| compound | symmetry | case | method | remark | isotropic hyperfine parameter a for zirconium-91 [MHz] |
|---|---|---|---|---|---|
| monoclinic ZrO2 | P21/c | C on O's site next to Ti on Zr's site, charge +1, spin 1/2, on the O site with 3 Zr at a mean 2.09 Å, about C1 symmetry, nucleus: Zr with 6 O at 2.04 to 2.28 Å and 1 C at 2.69 Å, 2.69 Å from the atom with the most spin | HSE | hardly checked against measurements for such a metal; this charge is never the stable one; the isotropic part is numerically unsure by about 3 MHz; the isotropic part lacks core polarization | -8.22 |